Compound & Space group & Theory & Result \\
\hline
Cr$_4$Sn & I4/m & PET-OMat-S (machine-learned potential) & C$_{44}$ 82.97 GPa; VRH Poisson's ratio 0.337; longitudinal wave speed c$_L$ in a polycrystal 6.023 km s⁻¹; polycrystalline shear wave velocity 2.985 km s⁻¹; Debye temperature derived from elastic moduli 422.6 K \\
Mn$_3$Fe$_2$Co$_2$ & R3m & MEAM (force field) & C$_{44}$ 44.78 GPa; VRH Poisson's ratio 0.355; longitudinal wave speed c$_L$ in a polycrystal 5.496 km s⁻¹; polycrystalline shear wave velocity 2.607 km s⁻¹; Debye temperature derived from elastic moduli 384.2 K \\
LiNaAl$_2$Se$_4$ & I$\bar{4}$2m & PET-MAD-S 1.6 (machine-learned potential) & C$_{44}$ 9.81 GPa; VRH Poisson's ratio 0.339 \\
TiNbMo$_6$ & P4/mmm & MACE-MPA-0 (machine-learned potential) & C$_{44}$ 67.78 GPa; VRH Poisson's ratio 0.340; longitudinal wave speed c$_L$ in a polycrystal 6.520 km s⁻¹; polycrystalline shear wave velocity 3.208 km s⁻¹; Debye temperature derived from elastic moduli 425.0 K \\
Cd$_7$MgSeTe$_7$ & R3m & SevenNet-0 (machine-learned potential) & C$_{44}$ 8.93 GPa; VRH Poisson's ratio 0.367; longitudinal wave speed c$_L$ in a polycrystal 3.065 km s⁻¹; polycrystalline shear wave velocity 1.405 km s⁻¹; Debye temperature derived from elastic moduli 143.7 K \\
VNi$_4$S$_4$ & I$\bar{4}$2m & PET-OMat-S (machine-learned potential) & C$_{44}$ 46.43 GPa; VRH Poisson's ratio 0.322; longitudinal wave speed c$_L$ in a polycrystal 5.865 km s⁻¹; polycrystalline shear wave velocity 3.008 km s⁻¹; Debye temperature derived from elastic moduli 404.0 K \\
In$_5$Ga$_3$Se$_7$S & P3m1 & PET-MAD-S 1.6+D3(BJ) (machine-learned potential) & C$_{44}$ 9.20 GPa; VRH Poisson's ratio 0.269 \\
Co$_4$Ag & R$\bar{3}$m & EAM (force field) & C$_{44}$ 48.43 GPa; VRH Poisson's ratio 0.348; longitudinal wave speed c$_L$ in a polycrystal 4.994 km s⁻¹; polycrystalline shear wave velocity 2.409 km s⁻¹; Debye temperature derived from elastic moduli 347.4 K \\